Computed values

MgO (magnesia), Pb(Mg), charge +1, spin 1/2, about Oh symmetry, nucleus: Mg with 6 O at 2.03 to 2.11 Å, 4.27 Å from the atom with the most spin, mean of 6 alike by hybrid DFT (HSE06) => ²⁵Mg quadrupolar coupling constant CQ -3.66 MHz, asymmetry parameter η 0.00, spin density integrated over the atom's Voronoi cell 0.007 electrons, s-orbital spin population in the atom's PAW sphere 0.002 electrons, p-projected spin magnetization within the atom's PAW sphere 0.002 electrons, Nd↑ − Nd↓ in the atom's PAW sphere 0.001 electrons